DFT results

Crystal  Space group  System  Functional  Remark  Result
Ga4N3Cl3  -  sheet  LDA  doubtful  ionization energy 6.79 eV
As3Sb  Pm  -  PBE  -  calculated bandgap 0.00 eV